Simulation summary

[HSE06 hybrid DFT] AcOCl in P4/nmm, neutral Ac vacancy, 24-atom cell, from the pure elements (remark: doubtful: it includes the strain energy of another functional's geometry): defect formation enthalpy ΔH_f = 14.27 eV
[r2SCAN+D3(BJ)] HfSnTe4 in No. 36, neutral Xe_i, 36-atom cell, from the pure elements: defect formation enthalpy ΔH_f = 3.12 eV
[optB88-vdW] In5Sn2 in No. 12, neutral V_In (site 1 of 3), 28-atom cell, In-rich (remark: doubtful: it includes the strain energy of another functional's geometry): defect formation enthalpy ΔH_f = 0.09 eV
[GGA-PBEsol] Cu2PdSn in No. 31, neutral Pd_Cu (site 2 of 2), 32-atom cell, from the pure elements: defect formation enthalpy ΔH_f = -0.63 eV